First-principles data

We ran r2SCAN+rVV10 on NbMnTlTe3 (P21/m, monoclinic) and found that its principal EFG component V_zz at the Tl site is 8.72 ×10²¹ V/m², its thallium electric field gradient (EFG) asymmetry parameter is 0.06, its principal EFG component V_zz at the Mn site is -2.62 ×10²¹ V/m², its manganese electric field gradient (EFG) asymmetry parameter is 0.39, its Mn quadrupolar coupling constant C_Q (absolute value) is 20.9 MHz and its highest ν_NQR(Mn) is 6.10 MHz.

We ran r2SCAN on SnMg16La2 (R3m, rhombohedral) and found that its principal EFG component V_zz at the Sn site is -12.0 ×10²¹ V/m² and its tin electric field gradient (EFG) asymmetry parameter is 0.00.

When Tl3InV2Cl9 (C2/m) is calculated with r2SCAN+U+rVV10, the principal EFG component V_zz at the In site is -3.57 ×10²¹ V/m², the indium electric field gradient (EFG) asymmetry parameter is 0.18, the In quadrupolar coupling constant C_Q (absolute value) is 66.6 MHz, the highest ν_NQR(In) is 11.1 MHz, the principal EFG component V_zz at the V site is -3.56 ×10²¹ V/m² and the vanadium electric field gradient (EFG) asymmetry parameter is 0.17.

When LaYCo (P21/m) is calculated with r2SCAN, the principal EFG component V_zz at the La site is -7.54 ×10²¹ V/m², the lanthanum electric field gradient (EFG) asymmetry parameter is 0.03, the La quadrupolar coupling constant C_Q (absolute value) is 37.5 MHz, the highest ν_NQR(La) is 8.04 MHz, the principal EFG component V_zz at the Y site is 3.18 ×10²¹ V/m² and the yttrium electric field gradient (EFG) asymmetry parameter is 0.61.

When Pb2Cu7(AsO4)6 (P-1) is calculated with r2SCAN+U, the principal EFG component V_zz at the Pb site is -6.15 ×10²¹ V/m² and the lead electric field gradient (EFG) asymmetry parameter is 0.06.

We ran r2SCAN on Ga2V3HfN2 (P3m1, trigonal) and found that its principal EFG component V_zz at the Hf site is 9.01 ×10²¹ V/m², its hafnium electric field gradient (EFG) asymmetry parameter is 0.07, its Hf quadrupolar coupling constant C_Q (absolute value) is 734 MHz and its highest ν_NQR(Hf) is 157 MHz.

We ran r2SCAN on Ag4ZrSc5 (P4/mmm, tetragonal) and found that its principal EFG component V_zz at the Zr site is 3.18 ×10²¹ V/m², its zirconium electric field gradient (EFG) asymmetry parameter is 0.00, its Zr quadrupolar coupling constant C_Q (absolute value) is 13.5 MHz and its highest ν_NQR(Zr) is 4.06 MHz.

When In2AgMg8 (P4/mmm, tetragonal) is calculated with r2SCAN, the principal EFG component V_zz at the Ag site is 4.65 ×10²¹ V/m², the silver electric field gradient (EFG) asymmetry parameter is 0.00, the principal EFG component V_zz at the In site is 3.66 ×10²¹ V/m², the indium electric field gradient (EFG) asymmetry parameter is 0.00, the In quadrupolar coupling constant C_Q (absolute value) is 68.3 MHz and the highest ν_NQR(In) is 11.4 MHz.

We ran r2SCAN on NiCuSbSe3 (P212121, orthorhombic) and found that its principal EFG component V_zz at the Cu site is 2.34 ×10²¹ V/m², its copper electric field gradient (EFG) asymmetry parameter is 0.26, its Cu quadrupolar coupling constant C_Q (absolute value) is 12.4 MHz, its highest ν_NQR(Cu) is 6.28 MHz, its principal EFG component V_zz at the Ni site is -8.47 ×10²¹ V/m² and its nickel electric field gradient (EFG) asymmetry parameter is 0.23.

When In5Ti2 (P4/mbm, tetragonal) is calculated with r2SCAN, the principal EFG component V_zz at the Ti site is 2.09 ×10²¹ V/m², the titanium electric field gradient (EFG) asymmetry parameter is 0.79, the Ti quadrupolar coupling constant C_Q (absolute value) is 12.5 MHz and the highest ν_NQR(Ti) is 2.50 MHz.

When CuCrSnSe4 (Imma) is calculated with r2SCAN, the principal EFG component V_zz at the Cu site is 0.22 ×10²¹ V/m², the copper electric field gradient (EFG) asymmetry parameter is 0.44, the Cu quadrupolar coupling constant C_Q (absolute value) is 1.16 MHz, the highest ν_NQR(Cu) is 0.599 MHz, the principal EFG component V_zz at the Cr site is 0.47 ×10²¹ V/m² and the chromium electric field gradient (EFG) asymmetry parameter is 0.28.

We ran r2SCAN+rVV10 on C10H4Cl8N2Zn (P42nm, tetragonal) and found that its principal EFG component V_zz at the Zn site is -3.44 ×10²¹ V/m², its zinc electric field gradient (EFG) asymmetry parameter is 0.62, its Zn quadrupolar coupling constant C_Q (absolute value) is 10.1 MHz, its highest ν_NQR(Zn) is 2.86 MHz, its principal EFG component V_zz at the N site is -6.09 ×10²¹ V/m² and its nitrogen electric field gradient (EFG) asymmetry parameter is 0.02.

When C10H4ClNO2S2 (Pnma, orthorhombic) is calculated with r2SCAN+rVV10, the principal EFG component V_zz at the N site is -8.81 ×10²¹ V/m², the nitrogen electric field gradient (EFG) asymmetry parameter is 0.01, the N quadrupolar coupling constant C_Q (absolute value) is 4.36 MHz, the highest ν_NQR(N) is 3.27 MHz, the principal EFG component V_zz at the Cl site is 6.51 ×10²¹ V/m² and the chlorine electric field gradient (EFG) asymmetry parameter is 0.54.

We ran r2SCAN on AlPd6Mn (P4/mmm, tetragonal) and found that its principal EFG component V_zz at the Mn site is 0.13 ×10²¹ V/m², its manganese electric field gradient (EFG) asymmetry parameter is 0.00, its Mn quadrupolar coupling constant C_Q (absolute value) is 1.05 MHz, its highest ν_NQR(Mn) is 0.314 MHz, its principal EFG component V_zz at the Al site is -0.25 ×10²¹ V/m² and its aluminum electric field gradient (EFG) asymmetry parameter is 0.00.

We ran r2SCAN+U+rVV10 on SnNiCl6 (P-31c, trigonal) and found that its principal EFG component V_zz at the Cl site is 14.5 ×10²¹ V/m², its chlorine electric field gradient (EFG) asymmetry parameter is 0.96, its Cl quadrupolar coupling constant C_Q (absolute value) is 28.6 MHz and its highest ν_NQR(Cl) is 16.3 MHz.

We ran r2SCAN on Ta4NbIr5 (P4/mmm) and found that its principal EFG component V_zz at the Nb site is -0.66 ×10²¹ V/m², its niobium electric field gradient (EFG) asymmetry parameter is 0.00, its Nb quadrupolar coupling constant C_Q (absolute value) is 5.07 MHz and its highest ν_NQR(Nb) is 0.846 MHz.

When InMg5 (Cmmm, orthorhombic) is calculated with r2SCAN, the principal EFG component V_zz at the In site is 2.21 ×10²¹ V/m², the indium electric field gradient (EFG) asymmetry parameter is 0.46, the In quadrupolar coupling constant C_Q (absolute value) is 41.2 MHz and the highest ν_NQR(In) is 6.75 MHz.

We ran r2SCAN on VTi2B4 (Immm, orthorhombic) and found that its principal EFG component V_zz at the Ti site is -1.56 ×10²¹ V/m², its titanium electric field gradient (EFG) asymmetry parameter is 0.44, its Ti quadrupolar coupling constant C_Q (absolute value) is 9.30 MHz, its highest ν_NQR(Ti) is 1.95 MHz, its principal EFG component V_zz at the V site is -3.69 ×10²¹ V/m² and its vanadium electric field gradient (EFG) asymmetry parameter is 0.87.

We ran r2SCAN on RuV2C (R-3m, rhombohedral) and found that its principal EFG component V_zz at the V site is -0.37 ×10²¹ V/m², its vanadium electric field gradient (EFG) asymmetry parameter is 0.00, its V quadrupolar coupling constant C_Q (absolute value) is 0.460 MHz, its highest ν_NQR(V) is 0.099 MHz, its principal EFG component V_zz at the Ru site is -3.62 ×10²¹ V/m² and its ruthenium electric field gradient (EFG) asymmetry parameter is 0.00.

We ran r2SCAN+rVV10 on TiSb3S8 (R-3m, rhombohedral) and found that its principal EFG component V_zz at the Ti site is 1.50 ×10²¹ V/m², its titanium electric field gradient (EFG) asymmetry parameter is 0.00, its Ti quadrupolar coupling constant C_Q (absolute value) is 8.95 MHz, its highest ν_NQR(Ti) is 1.92 MHz, its principal EFG component V_zz at the Sb site is -2.36 ×10²¹ V/m² and its antimony electric field gradient (EFG) asymmetry parameter is 0.61.

We ran r2SCAN+U+rVV10 on MnCa3Br2Cl6 (C2/m, monoclinic) and found that its principal EFG component V_zz at the Mn site is -1.88 ×10²¹ V/m², its manganese electric field gradient (EFG) asymmetry parameter is 0.61, its Mn quadrupolar coupling constant C_Q (absolute value) is 15.0 MHz, its highest ν_NQR(Mn) is 4.22 MHz, its principal EFG component V_zz at the Br site is 9.10 ×10²¹ V/m² and its bromine electric field gradient (EFG) asymmetry parameter is 0.96.

When NiCo2Sb6 (P-31m, trigonal) is calculated with r2SCAN, the principal EFG component V_zz at the Co site is 1.31 ×10²¹ V/m², the cobalt electric field gradient (EFG) asymmetry parameter is 0.00, the Co quadrupolar coupling constant C_Q (absolute value) is 13.3 MHz, the highest ν_NQR(Co) is 2.84 MHz, the principal EFG component V_zz at the Ni site is -2.42 ×10²¹ V/m² and the nickel electric field gradient (EFG) asymmetry parameter is 0.00.

We ran r2SCAN on SnPd12Y3 (P4/mmm, tetragonal) and found that its principal EFG component V_zz at the Sn site is -2.35 ×10²¹ V/m² and its tin electric field gradient (EFG) asymmetry parameter is 0.00.

When AgNH3Br (P21/m, monoclinic) is calculated with r2SCAN+rVV10, the principal EFG component V_zz at the Br site is 13.0 ×10²¹ V/m², the bromine electric field gradient (EFG) asymmetry parameter is 0.57, the Br quadrupolar coupling constant C_Q (absolute value) is 97.3 MHz and the highest ν_NQR(Br) is 51.2 MHz.